Computed values

We ran r2SCAN on GaCu5Sc6 in Cmmm and found that its nearest-neighbour Sc–Cu distance is 2.78 Å and its nearest-neighbour Sc–Ga distance is 2.85 Å.